iridium oxide contact to gallium phosphide (001) / r²SCAN / interfacial energy σ: -1.68 J/m^2
antimony contact to CdZnTe2 (110) / r²SCAN / interfacial energy σ: 0.590 J/m^2
Gd3Si5 contact to Ga2AsSb (001) / r²SCAN / interfacial energy σ: 0.668 J/m^2
NiSi2 on AlSb(110) / r²SCAN / interfacial energy σ: 0.830 J/m^2